Computed values

When an O atom (bonded to 1 In, 1 Ga and 1 Zn; 2.87 Å from the defect) at an O vacancy (charge +2; the missing O was bonded to 1 In, 1 Ga and 2 Zn; nearest metals Zn at 2.1 Å, Zn at 2.3 Å, In at 2.5 Å, Zn at 3.0 Å and Ga at 3.1 Å) in InGaZnO4 quenched into the amorphous state at 3 K ps⁻¹ is calculated with HSE06 on r²SCAN geometries (remark: such values missed their lab check; a learned potential made the glass; includes a lasting rearrangement of the glass), the NQCC C_Q for ¹⁷O is 5.05 MHz.